Calculated properties

Task: estimate the HSE06 result for a defect pair of a F-on-C substitution and a vanadium-on-Si substitution in 4H-carborundum (No. 186) (4H polytype, charge 0, spin 1, on the hexagonal site of Si and the quasi-cubic site of C, about Cs symmetry, nucleus: Si with 4 C at 1.87 to 1.90 Å, 3.16 Å from the atom with the most spin, mean of 2 alike) (remark: the isotropic part lacks core polarization).
Answer: ²⁹Si principal hyperfine coupling constant (smallest in magnitude) -7.95 MHz, middle principal silicon-29 HFC value by magnitude -8.11 MHz and ²⁹Si A-tensor eigenvalue of greatest magnitude -10.1 MHz